Computed values

Q: What does ωB97X-D3(BJ) give for gaseous LuS⁺ (singlet, cation of: lutetium monosulfide)?
A: The Hirshfeld partial charge on lutetium is 1.33 e and the Hirshfeld partial charge on sulfur is -0.33 e.

Q: What does ωB97X-D3(BJ) give for gaseous LuBr⁻ (doublet, anion of: lutetium monobromide) (remark: more diffuse functions might bind the anion more)?
A: The Hirshfeld partial charge on lutetium is -0.60 e, the Hirshfeld partial charge on bromine is -0.40 e, the Hirshfeld ρ$_s$(Lu) is 0.99 and the Hirshfeld ρ$_s$(Br) is 0.01.